With r2SCAN+SOC, we obtain for a neutral carbon antisite on the selenium site in rhombohedral CSe3Te4Y8 (R-3m) (32-atom host supercell) a density of states within about 0.4 eV of the Fermi level of 0.335 states/eV per atom.